When ScCu$_2$Ga in P4/mmm, No. 123 is calculated with PET-OMAD-S (machine-learned potential), the E$_f$ is -0.2 eV per atom.

When Ca$_2$Bi$_3$ in Immm, No. 71 is calculated with DFT-PBEsol, the E$_f$ is -0.7 eV per atom.

When AgGa$_2$Al$_5$ in Fmmm, No. 69 is calculated with MS-PBEl (remark: doubtful: it includes the strain energy of another functional's geometry), the E$_f$ is 0.0 eV per atom.

We ran DFT-PBEsol on AuHg$_2$InTe$_4$ in I$\bar{4}$2m, No. 121 and found that its E$_f$ is -0.2 eV per atom.